Simulation summary

With rev-vdW-DF2, we obtain for the elementary step Ru(CH2CHCHCH2)* + O* → Ru(CH2CHCHCH)* + OH* on Ru(10-11) (remark: this method missed its lab check) a barrier height from the separately adsorbed reactants of 1.37 eV.